First-principles data

| Crystal | Symmetry | Theory | Remark | Energy of mixing from BaTiO3 and SrTiO3 in the R3m structure [meV/atom] |
|---|---|---|---|---|
| BaSrTi2O6 | R3m | PBEsol | doubtful: the cell and its end members may not have kept one structure | 6.455 |